β-Si3N4(0001) terminated with 6.0 NH2 and 6.0 NH groups per nm², reaction N-Si(NCO)3* + NH3 → N-Si(NCO)2(NH2)* + HNCO (co-reactant's ligand exchange; following N-H* + Si(NCO)4 → N-Si(NCO)3* + HNCO; the grafted Si is bonded to one NH of the surface), 1.50 nm² cell
functional: RPBE//r²SCAN+rVV10
remark: not checked against measurements
E_ads before reaction (negative = bound): 0.23 eV
overall reaction energy at the most favourable site found (isolated reactants → isolated products): 0.22 eV